{"compound": "gallium diiodide", "space_group": "Cm", "method": "rev-vdW-DF2", "remark": "doubtful", "harmonic average of the effective mass of holes over crystal directions [m₀]": 0.973}
{"compound": "CaIn₂O₆Si", "space_group": "Cc", "system": "-2.4% biaxial strain in the (001) plane", "method": "r2SCAN", "remark": "doubtful", "harmonic average of the effective mass of holes over crystal directions [m₀]": 2.187}
{"compound": "C6H5NO3", "space_group": "P21/m", "system": "at 4 GPa", "method": "r2SCAN+D3(BJ)-ATM", "harmonic average of the effective mass of holes over crystal directions [m₀]": 1.619}
{"compound": "ordered IrBiTe₀.₂₅S₀.₇₅", "space_group": "R3", "method": "r2SCAN", "harmonic average of the effective mass of holes over crystal directions [m₀]": 0.353, "median optical transition energy [eV]": 2.786}
{"compound": "Ca₂Fe₂N₃Na", "space_group": "Cc", "method": "r2SCAN", "remark": "doubtful", "harmonic average of the effective mass of holes over crystal directions [m₀]": 1.192}
{"compound": "alpha-calcium fluoride", "system": "+1% uniaxial strain along [111]", "method": "PBEsol", "harmonic average of the effective mass of holes over crystal directions [m₀]": 1.963, "ΔE vs. the undeformed cell [meV atom⁻¹]": 0.353, "uniaxial normal stress (compression negative) [GPa]": 0.848}
{"compound": "barium hexafluoroplumbate", "space_group": "R3̄", "method": "HSE06", "remark": "doubtful", "harmonic average of the effective mass of holes over crystal directions [m₀]": 2.531}
{"compound": "CsRbCa2Bi2", "space_group": "P4mm", "method": "r2SCAN", "remark": "doubtful", "harmonic average of the effective mass of holes over crystal directions [m₀]": 2.404}